PBEsol on HSE06 geometries gives an Ag atom occupying a Si lattice site (Ag_Si) in α-quartz SiO₂ (P3₂21) (charge -2, spin 1/2, about C2 symmetry, nucleus: Si with 4 O at 1.55 to 1.66 Å, 3.34 Å from the atom with the most spin, mean of 2 alike) (remark: the isotropic part lacks core polarization) a Fermi-contact hyperfine coupling a for silicon-29 of -4.80 MHz and an axial component b of the ²⁹Si hyperfine tensor (A∥ = a + 2b) of -1.27 MHz.